Calculated properties

Crystal  Space group  Case  Method  Remark  Result
ordered Ga₀.₅Al₁.₅O₃  R3, #146  Zr_Al (site 3 of 3), 1 in 12  LDA  -  total spin magnetic moment of the cell 0.924 μB
SnAu₂Sc₂Ge  P4̄m2, #115  Mn_Sc (site 2 of 2), 1 in 8  r2SCAN+rVV10  doubtful: the moment doesn't fit the electron count, so bands are partly filled on this k-mesh  total spin magnetic moment of the cell 4.222 μB; largest atomic spin magnetic moment 4.285 μB